Computed values

Task: estimate the r2SCAN+SOC result for Cu4Zr6TiSc in I4mm, no. 107 (+2.4% biaxial strain in the (001) plane).
Answer: calculated band gap 0.0 eV

Q: What does DFT-HSE06 give for SrS3 in P-421m?
A: The calculated band gap is 2.6 eV.

Task: estimate the DFT (LDA) result for GaYSi2O7 in C2, no. 5.
Answer: calculated band gap 4.4 eV

Task: estimate the DFT-HSE06 result for In2NiCa in Cmcm, no. 63.
Answer: calculated band gap 0.0 eV

Task: estimate the GW (G0W0 from PBE) result for B2PSb in P-4m2, no. 115 (+2.25% shear strain between [110] and [001]).
Answer: calculated band gap 1.1 eV

Q: What does DFT-HSE06 give for GeSi2 in I-4m2, no. 119 (-2.4% uniaxial strain along [001])?
A: The calculated band gap is 0.7 eV.

Q: What does LAK give for Zn2PtPdIr2Ca4 in Cm, no. 8?
A: The calculated band gap is 0.0 eV.

Q: What does DFT-HSE06 give for Pd2Ca3 in Immm, no. 71 (on the lattice of Ca3Ag2)?
A: The calculated band gap is 0.0 eV.

Task: estimate the DFT-r2SCAN result for CuPt-ordered Ga2SbAs in R3m, no. 160 (1 + 1 superlattice).
Answer: calculated band gap 0.0 eV
Measurements on GaAs0.5Sb0.5 (alloy, F-43m) find a band gap of 0.81 eV.

Q: What does r2SCANh give for BiAuOSe in P4/nmm, no. 129?
A: The calculated band gap is 0.8 eV.

Task: estimate the DD-r2SCANH result for Be2CdS2Se in Imm2, no. 44 (+0.8% uniaxial strain along [100]).
Answer: calculated band gap 3.3 eV

Task: estimate the B1WC result for Ca3PI3 in Pm (on the lattice of Cd3PI3).
Answer: calculated band gap 2.0 eV

Q: What does optB88-vdW give for Cu3Ir4 in R3, no. 146?
A: The calculated band gap is 0.0 eV.

Task: estimate the DFT-HSE06 result for AlBN2 in P-4m2, no. 115 (+1% biaxial strain in the (001) plane).
Answer: calculated band gap 4.0 eV

Task: estimate the DFT (LDA) result for IrCdRbBr4Cl2 in C2, no. 5 (+3.6% biaxial strain in the (100) plane, other dimensions held).
Answer: calculated band gap 1.7 eV

Q: What does DFT-HSE06 give for VCuAg2Te4 in P-42m, no. 111?
A: The calculated band gap is 1.2 eV.